Calculated properties

Task: estimate the DFT (r2SCAN) result for W2FeIr9 in P4/mmm.
Answer: maximum ρλ over the transport axes 21.3 ×10⁻¹⁶ Ω m²

Task: estimate the DFT (r2SCAN) result for La2Rh4ZnAs3 in P-4m2.
Answer: maximum ρλ over the transport axes 57.1 ×10⁻¹⁶ Ω m²

Task: estimate the DFT (r2SCAN) result for Ni2RhGe in P4/mmm.
Answer: maximum ρλ over the transport axes 18.6 ×10⁻¹⁶ Ω m² and spin polarization of the current 4 %

Q: What does DFT (r2SCAN) give for BaPt2Zn2 in I4/mmm?
A: The maximum ρλ over the transport axes is 22.2 ×10⁻¹⁶ Ω m².

Task: estimate the DFT (r2SCAN) result for Ti₄ZnGa₅ in P4/m.
Answer: maximum ρλ over the transport axes 18.1 ×10⁻¹⁶ Ω m²

Task: estimate the DFT (r2SCAN) result for MnCo₃Pt₁₂ in P4/mmm.
Answer: maximum ρλ over the transport axes 9.50 ×10⁻¹⁶ Ω m² and spin polarization of the current 22 %

Q: What does DFT (r2SCAN) give for Mg14AlSb in P-6m2?
A: The maximum ρλ over the transport axes is 19.2 ×10⁻¹⁶ Ω m².

Q: What does DFT (r2SCAN) give for YTiCo11 in Imm2?
A: The maximum ρλ over the transport axes is 17.2 ×10⁻¹⁶ Ω m² and the spin polarization of the current is 65 %.

Task: estimate the DFT (r2SCAN) result for Ti₄InC₂ in R3̄m.
Answer: maximum ρλ over the transport axes 37.1 ×10⁻¹⁶ Ω m²

Q: What does DFT (r2SCAN) give for La₂Pd₄ZnAl₃ in P4̄m2?
A: The maximum ρλ over the transport axes is 35.4 ×10⁻¹⁶ Ω m².

Task: estimate the DFT (r2SCAN) result for ScZn in Pnma.
Answer: maximum ρλ over the transport axes 36.3 ×10⁻¹⁶ Ω m² and spin polarization of the current -13 %

Q: What does DFT (r2SCAN) give for Hf₅Ga₃B in P6₃/mcm?
A: The maximum ρλ over the transport axes is 50.3 ×10⁻¹⁶ Ω m².

Task: estimate the DFT (r2SCAN) result for CrCo2Ru in P4/mmm.
Answer: maximum ρλ over the transport axes 11.3 ×10⁻¹⁶ Ω m² and spin polarization of the current -30 %

Task: estimate the DFT (r2SCAN) result for BaHg₄ in I4/mmm.
Answer: maximum ρλ over the transport axes 25.7 ×10⁻¹⁶ Ω m²

Task: estimate the DFT (r2SCAN) result for Au₄InSb₂ in P1̄.
Answer: maximum ρλ over the transport axes 25.6 ×10⁻¹⁶ Ω m²

Task: estimate the DFT (r2SCAN) result for Li₃Si₉B₃₆C in R3m.
Answer: maximum ρλ over the transport axes 41.0 ×10⁻¹⁶ Ω m²

Task: estimate the DFT (r2SCAN) result for Sc₄HfIn₅ in P4/mmm.
Answer: maximum ρλ over the transport axes 45.1 ×10⁻¹⁶ Ω m²

Q: What does DFT (r2SCAN) give for ZrMnFe in Amm2?
A: The maximum ρλ over the transport axes is 27.1 ×10⁻¹⁶ Ω m² and the spin polarization of the current is 18 %.

Task: estimate the DFT (r2SCAN) result for Ca₂Rh₃IrSi₄ in P4̄m2.
Answer: maximum ρλ over the transport axes 43.0 ×10⁻¹⁶ Ω m²

Q: What does DFT (r2SCAN) give for Nb₃Mn₃C in I4₁md?
A: The maximum ρλ over the transport axes is 58.4 ×10⁻¹⁶ Ω m² and the spin polarization of the current is 19 %.

Q: What does DFT (r2SCAN) give for EuCu₂Ge₂ in I4/mmm?
A: The maximum ρλ over the transport axes is 15.6 ×10⁻¹⁶ Ω m².

Q: What does DFT (r2SCAN) give for MgPdPt₄As in P4/mmm?
A: The maximum ρλ over the transport axes is 18.3 ×10⁻¹⁶ Ω m².

Q: What does DFT (r2SCAN) give for SrPd3P in P4mm?
A: The maximum ρλ over the transport axes is 20.1 ×10⁻¹⁶ Ω m².

Q: What does DFT (r2SCAN) give for Ba₂SrPt₄Sn₃ in P4̄m2?
A: The maximum ρλ over the transport axes is 34.6 ×10⁻¹⁶ Ω m².